Simulation summary

| Compound | Space group | Method | Result |
|---|---|---|---|
| Cs3Y2PuSe6 | C2/m, #12 | r2SCAN+rVV10 shifted to the HSE06 gap | refractive index at 589 nm for light polarized nearly perpendicular to the ab plane 2.16; n(589 nm) at 5° from the a axis 2.27; index of refraction along b at a wavelength of 589 nm 2.28 |
| MgNi2O3 | Immm, #71 | r2SCAN+U | K/G 1.67; longitudinal speed of sound 7.86 km s⁻¹; transverse sound velocity 4.53 km s⁻¹; mean sound velocity vm 5.03 km s⁻¹; T_Debye 715 K; minimum lattice thermal conductivity 2.1 W/(m·K) |
| TcPoF6 | C2/m, #12 | r2SCAN+rVV10 | m*e (∥ layers) 5.7 mₑ; electron effective mass mn* (density of states) 7.0 mₑ; NC (300 K) 4.6e+20 per cm³; energy difference from the first conduction band to the next with the same spin 0.16 eV; hole mass 4.3 mₑ; in-plane effective mass of holes 3.9 mₑ |
| C6H8K2O8 | P2_1/c, #14 | r2SCAN+rVV10 shifted to the HSE06 gap | static refractive index n(0) 1.60; high-frequency dielectric constant ε∞ 2.55; n at 589 nm 1.61; birefringence Δn at long wavelengths 0.096; birefringence (λ = 589 nm) 0.100; Abbe value 67 |